First-principles data

[DFT (r2SCAN)] FNiO2 [C222_1, #20]: computed band gap = 0.00 eV
[WC] AgLaO4Ti [P4/nmm, #129]: computed band gap = 1.40 eV
[hybrid DFT (HSE06)] HfO [P-62m], -3% uniaxial strain along [11-20]: computed band gap = 0.53 eV
[DFT-LDA] Al3Co2Ir2Pt [Pmm2, #25]: net moment = 0.12 μB per atom
[WC] Mg3Hg2STe4 [R3m], +3% uniaxial strain along [1-100], other dimensions held: energy relative to the unstrained cell = 5.701 meV/atom, uniaxial stress, positive in tension = 1.874 GPa
[hybrid DFT (HSE06)] F3Y [P6_3/mmc, #194] (remark: doubtful: it includes the strain energy of another functional's geometry): energy of formation = -4.26 eV per atom [measured: F3Y (orthorhombic, Pnma): formation enthalpy -1718 kJ/mol]
[r2SCAN+rVV10] BaPt3Si [P4/nmm, #129]: volume = 19.5 Å³ per atom
[hybrid DFT (HSE06)] beta-tridymite O2Si [P6_3/mmc, #194], sheared by +1.5% between the [11-20] and [0001] axes: mean distance to the nearest neighbour = 1.601 Å, shortest distance from O to its first shell of neighbours = 1.599 Å, longest distance from O to its first shell of neighbours = 1.604 Å
[WC] Ba6SSe3Te2 [C2/m]: computed smallest direct gap = 2.114 eV
[mBJ] ordered Sn0.75Ge0.25O2 [Pmmm, #47], -1% equibiaxial strain in (010): mean electron mass = 0.27 electron masses
[rev-vdW-DF2] SnTe2 [R-3m, #166], pressure: 2 GPa: density of states within about 0.2 eV of the Fermi level = 0.590 states/eV per atom
[hybrid DFT (HSE06)] AlCoLiNb [F-43m, #216]: onset of strong absorption (10 per μm) = 1.769 eV, reflectance at 589 nm = 55.62 %, refractive index at 589 nm = 6.440, extinction coefficient at 589 nm = 1.642, refractive index at 193 nm = 1.690, extinction coefficient at 193 nm = 2.081
[DFT (PBEsol)] Al5Co2CuNiRu [Amm2, #38]: computed band gap = 0.00 eV
[PET-OMat-S (machine-learned potential)] AuMgP [P6_3/mmc, #194]: volume = 18.7 Å³ per atom
[vdW-DF-cx] MoS4Sr [I4_1/amd, #141], +4.5% equibiaxial strain in (001): computed smallest direct gap = 1.258 eV
[r2SCAN+D3(BJ)] AlGaS3 [R3m, #160]: volume = 18.4 Å³ per atom
[DFT (PBEsol)] S [Pm-3m, #221], pressure: 1.5 GPa: bulk modulus = 104 GPa [measured: S (Fddd) at ambient pressure: bulk modulus 7.8 GPa (298 K)]
[PBE+U] Ba3Sr2V5O14 [P1]: volume = 14.6 Å³ per atom
[mBJ] Li4OS5Si2 [Cm, #8]: computed smallest direct gap = 2.290 eV
[DFT (PBEsol)] Pt8Cu [I4/mmm]: volume = 14.7 Å³ per atom
[PET-OMAD-S (machine-learned potential)] Ga2GeSnY3 [Cm, #8]: volume = 22.6 Å³ per atom
[PET-MAD-S 1.6 (machine-learned potential)] P4Pb2SiSn [I-4, #82]: volume = 25.3 Å³ per atom
[MS-PBEl] Ru3V [Pm-3m, #221]: energy of formation = -0.10 eV per atom
[hybrid DFT (HSE06)] Nb3Al2Mo4 [P-3m1], -4.5% uniaxial strain along [1-100], other dimensions held: energy relative to the unstrained cell = 32.77 meV/atom, uniaxial stress, positive in tension = -15.42 GPa
[DFT (r2SCAN)] Co2RuTa [P4/mmm, #123], +2.4% axial strain in the [100] direction (remark: without LO-TO splitting): top optical phonon = 241 cm⁻¹
[PBEsol+DMFT] AgNiI4 [C2], +1.5% shear strain between [010] and [100]: largest lasting moment of a d shell in the paramagnet = 0.461 μB, largest instantaneous moment of a d shell = 1.053 μB, mass enhancement of the quasiparticles = 1.409
[PET-OMat-S (machine-learned potential)] Hf2Mo3N4 [P-3m1, #164]: energy of formation = -0.89 eV per atom
[DFT (PBEsol)] F2H2OV2 [C2/c, #15], sheared by +1.2% between the [010] and [001] axes: largest spin moment on one atom = 1.484 μB, energy relative to the unstrained cell = 0.277 meV/atom, shear stress = 0.692 GPa
[DFT (r2SCAN)] Pd2Rh5Zn [I4/mmm, #139]: volume = 14.0 Å³ per atom
[r2SCAN+D3(BJ)] SnPt2SSe5 [P3m1], +2% biaxial strain in the (0001) plane: volume = 22.4 Å³ per atom
[DFT (r2SCAN)] H3Np [P-3m1, #164], +3.6% equibiaxial strain in (0001): net moment = 0.00 μB per atom
[WC] AcLi2NaP2 [P-3m1, #164]: onset of strong absorption (10 per μm) = 1.436 eV, reflectance at 589 nm = 37.51 %, refractive index at 589 nm = 3.661, extinction coefficient at 589 nm = 1.307, refractive index at 193 nm = 1.054, extinction coefficient at 193 nm = 2.258